HSE06 gives monoclinic BaMo$_2$O$_8$Sr [C2/c] a formation energy of -2.53 eV/atom.
r²SCAN+rVV10 predicts that orthorhombic F$_7$Sc$_2$Tl [Cmmm] has a formation energy of -3.85 eV/atom.
r2SCAN gives triclinic BrLiMo$_3$Se$_3$ [P-1] (no spin) a formation energy of -0.80 eV/atom.
r²SCAN+rVV10 predicts that (H3O)Co2F7·2H2O [Cm] has a formation energy of -1.61 eV/atom.
PBE gives NbWB [Cmcm] a formation energy of -0.52 eV/atom.
r2SCAN predicts that trigonal Co$_7$Pt [P-3m1] has a formation energy of -0.02 eV/atom.
r2SCAN predicts that monoclinic CuLu$_2$O$_6$Ru [P2$_1$/c] has a formation energy of -2.41 eV/atom.
r²SCAN+rVV10 predicts that inverse perovskite barium lithium fluoride has a formation energy of -3.85 eV/atom.
r2SCAN gives tetragonal CsEu$_2$Nb$_3$O$_{10}$ [P4/mmm] a formation energy of -3.06 eV/atom.
r²SCAN+U gives orthorhombic F$_6$KMnMo [Pmmm] a formation energy of -2.92 eV/atom.
HSE06 predicts that TaMoO4 [I41md] has a formation energy of -2.42 eV/atom.
r2SCAN gives RbAgCu2F6 [P4/nbm] a formation energy of -1.96 eV/atom.
r2SCAN predicts that monoclinic F$_6$Na$_3$Rh [P2$_1$/c] has a formation energy of -2.58 eV/atom.
r2SCAN gives monoclinic K$_2$WO$_4$ (potassium orthotungstate) [C2/m] a formation energy of -2.37 eV/atom. In the lab, it shows a formation enthalpy of -1510.3 kJ/mol.
HSE06 predicts that tetragonal BaCo$_2$KO$_4$ [I-4] has a formation energy of -1.74 eV/atom.
PBE gives RhSbSe [P213] a formation energy of -0.55 eV/atom.